DFT results

hexagonal AuGe (#194) by DFT (r2SCAN) → bulk modulus 100 GPa